orthorhombic BaPoO3 (#33) was studied in r2SCAN, where its density equals 7.44 g/cm³, its energy above competing phases equals -44 meV/atom and its cohesive energy equals 4.52 eV/atom.
hexagonal Tl3AsO4 (#173) was studied in r2SCAN+rVV10, where its density equals 7.93 g/cm³, its energy above competing phases equals -79 meV/atom and its cohesive energy equals 3.89 eV/atom.
In the lab, ThN2H2 (R-3m) shows a density of 6.97 g/cm³ (powder, directly measured, not X-ray). monoclinic ThN2H2 (#14) was studied in r2SCAN+rVV10, where its density equals 7.86 g/cm³ and its cohesive energy equals 5.25 eV/atom.
Within r2SCAN+rVV10, TlLaS2 (R-3m) is found to have a density of 5.86 g/cm³, an energy above competing phases of 8 meV/atom and a cohesive energy of 4.92 eV/atom.
monoclinic Tl2C2O5 (#15) was studied in r2SCAN+rVV10, where its density equals 6.36 g/cm³, its energy above competing phases equals 41 meV/atom and its cohesive energy equals 5.07 eV/atom.
Within r2SCAN+rVV10, tetragonal ZrNaAsCl (#123) is found to have a density of 4.53 g/cm³, an energy above competing phases of 368 meV/atom, a cohesive energy of 4.25 eV/atom and a states at Fermi level of 0.29 per eV per atom.
In the lab, NiS2 (Pa-3) shows a density of 4.437 g/cm³ (pyrite type, X-ray density). Within PBE, vaesite (NiS2) is found to have a density of 4.60 g/cm³, an energy above competing phases of 54 meV/atom, a cohesive energy of 3.87 eV/atom and a states at Fermi level of 0.76 per eV per atom.
Within r2SCAN+rVV10, rhombohedral SnNaBr3 (#148) is found to have a density of 3.89 g/cm³, an energy above competing phases of 39 meV/atom and a cohesive energy of 2.99 eV/atom.
rhombohedral InKO2 (#166) was studied in optB86b-vdW, where its density equals 5.29 g/cm³ and its energy above competing phases equals -124 meV/atom.
Within r2SCAN+rVV10, NaCaAs (F-43m) is found to have a density of 2.80 g/cm³, an energy above competing phases of -31 meV/atom and a cohesive energy of 3.18 eV/atom.
monoclinic InBaCsTe3 (#12) was studied in LDA, where its density equals 5.17 g/cm³.
rhombohedral Cd2Pt3Ge (#166) was studied in r2SCAN, where its density equals 14.23 g/cm³, its energy above competing phases equals 23 meV/atom, its cohesive energy equals 4.25 eV/atom and its states at Fermi level equals 0.26 per eV per atom.
cubic MgRbF3 was studied in r2SCAN, where its density equals 4.14 g/cm³, its energy above competing phases equals -17 meV/atom and its cohesive energy equals 4.56 eV/atom.
orthorhombic AuPdZr (#62) was studied in r2SCAN, where its density equals 12.18 g/cm³, its energy above competing phases equals 10 meV/atom, its cohesive energy equals 5.19 eV/atom and its states at Fermi level equals 0.37 per eV per atom.
Within r2SCAN, trigonal PtK2Ge (#164) is found to have a density of 4.38 g/cm³, an energy above competing phases of 16 meV/atom, a cohesive energy of 3.17 eV/atom and a states at Fermi level of 0.31 per eV per atom.
Within r2SCAN, orthorhombic AlBeNi3Si (#63) is found to have a density of 6.35 g/cm³, an energy above competing phases of 33 meV/atom, a cohesive energy of 4.88 eV/atom and a states at Fermi level of 0.37 per eV per atom.
Within r2SCAN, ZnGaF5 (C2/c) is found to have a density of 4.59 g/cm³, an energy above competing phases of 52 meV/atom and a cohesive energy of 3.96 eV/atom.
Within r2SCAN, cubic SnZnIr (#216) is found to have a density of 10.96 g/cm³, an energy above competing phases of 69 meV/atom, a cohesive energy of 4.18 eV/atom and a states at Fermi level of 0.47 per eV per atom.
Within r2SCAN+D4, rhombohedral TiNF (#166) is found to have a density of 4.29 g/cm³ and an energy above competing phases of 144 meV/atom.
Within r2SCAN+rVV10, tetragonal BiRuNb (#107) is found to have a density of 10.40 g/cm³, an energy above competing phases of 106 meV/atom, a cohesive energy of 5.43 eV/atom and a states at Fermi level of 0.82 per eV per atom.
Within r2SCAN, Zn2ThSi4O12 (P4/nbm) is found to have a density of 5.09 g/cm³, an energy above competing phases of 50 meV/atom and a cohesive energy of 6.13 eV/atom.
Within r2SCAN, orthorhombic Al4Th (#74) is found to have a density of 5.57 g/cm³, an energy above competing phases of 37 meV/atom, a cohesive energy of 4.37 eV/atom and a states at Fermi level of 0.58 per eV per atom.
Within r2SCAN+rVV10, monoclinic ordered Li2Hg0.25Cd0.75Cl4 (#12) is found to have a density of 3.23 g/cm³, an energy above competing phases of 50 meV/atom and a cohesive energy of 3.10 eV/atom.
Within BEEF-vdW, cubic ordered Na2W0.625Mo0.375O4 (#215) is found to have a density of 4.37 g/cm³.
Within r2SCAN+rVV10, tetragonal BeHgO2 (#131) is found to have a density of 4.61 g/cm³ and a cohesive energy of 4.08 eV/atom.
In experiments on ThSiTe (tetragonal, P4/nmm), the density is 7.97 g/cm³ (powder, directly measured). Within r2SCAN+rVV10, trigonal ThSiTe (#164) is found to have a density of 7.47 g/cm³, an energy above competing phases of 69 meV/atom, a cohesive energy of 5.57 eV/atom and a states at Fermi level of 0.30 per eV per atom.
Within r2SCAN, HfGe2 (Cmcm) is found to have a density of 10.08 g/cm³, an energy above competing phases of -20 meV/atom, a cohesive energy of 5.19 eV/atom and a states at Fermi level of 0.27 per eV per atom.
Within r2SCAN, TmRh6P4 (P-6) is found to have a density of 9.66 g/cm³, an energy above competing phases of 41 meV/atom and a states at Fermi level of 0.37 per eV per atom.
trigonal AlAcN2 (#152) was studied in r2SCAN+rVV10, where its density equals 7.53 g/cm³, its energy above competing phases equals -15 meV/atom and its cohesive energy equals 5.86 eV/atom.
Within r2SCAN+rVV10, rhombohedral SnMg2PbO6 (#148) is found to have a density of 6.72 g/cm³, an energy above competing phases of 20 meV/atom and a cohesive energy of 4.83 eV/atom.
In the lab, AlOCl (Pmmn) shows a density of 2.6 g/cm³ (powder, X-ray density, X-ray diffraction). Within r2SCAN+rVV10, AlOCl (Pmmn) is found to have a density of 2.95 g/cm³, an energy above competing phases of 5 meV/atom and a cohesive energy of 5.33 eV/atom.
Measurements on SnCsCl3 (monoclinic, P21/c) find a density of 3.45 g/cm³ (single crystal, directly measured density). Within r2SCAN+rVV10, orthorhombic SnCsCl3 (#62) is found to have a density of 3.81 g/cm³ and a cohesive energy of 3.35 eV/atom.